Computed values

Calculations on TaS₂ (space group R3m, rhombohedral) with r2SCAN yield an rms Fermi velocity of 4.64 10⁵ m/s, an ωp,a of 4.66 eV, a b-axis plasma frequency of 4.66 eV, a plasma energy along the c direction of 0.63 eV and a r2SCAN Drude plasma frequency averaged in the layer plane of 4.66 eV.

With r2SCAN, we obtain for Mg₂Cu₆Si₃ (space group Ibam, orthorhombic) an rms Fermi velocity of 5.44 10⁵ m/s, an ωp,a of 3.68 eV, a b-axis plasma frequency of 3.95 eV and a plasma energy along the c direction of 3.93 eV.

Calculations on Ta₃C₂S₂ (space group R3̄m, rhombohedral) with r2SCAN yield an rms Fermi velocity of 3.15 10⁵ m/s, an ωp,a of 3.33 eV, a b-axis plasma frequency of 3.33 eV, a plasma energy along the c direction of 2.26 eV and a r2SCAN Drude plasma frequency averaged in the layer plane of 3.33 eV.

Calculations on Rh₂Si (space group Fm3̄m, cubic) with r2SCAN yield an rms Fermi velocity of 7.85 10⁵ m/s, an ωp,a of 7.89 eV, a b-axis plasma frequency of 7.89 eV and a plasma energy along the c direction of 7.89 eV.

With r2SCAN, we obtain for MnP-type PtGe (space group Pnma) an rms Fermi velocity of 7.44 10⁵ m/s, an ωp,a of 4.38 eV, a b-axis plasma frequency of 4.94 eV and a plasma energy along the c direction of 4.29 eV.

Calculations on Pt₅Te₄ (space group P2₁/c, monoclinic) with r2SCAN yield an rms Fermi velocity of 5.35 10⁵ m/s, an ωp,a of 3.47 eV, a b-axis plasma frequency of 3.59 eV and a plasma energy along the c direction of 2.84 eV.

With r2SCAN, we obtain for L12 Cu3Al (space group Pm-3m) an rms Fermi velocity of 11.69 10⁵ m/s, an ωp,a of 9.18 eV, a b-axis plasma frequency of 9.18 eV and a plasma energy along the c direction of 9.18 eV.

With r2SCAN, we obtain for TiWC₂ (space group R3̄m, rhombohedral) an rms Fermi velocity of 6.65 10⁵ m/s, an ωp,a of 6.01 eV, a b-axis plasma frequency of 6.01 eV and a plasma energy along the c direction of 4.96 eV.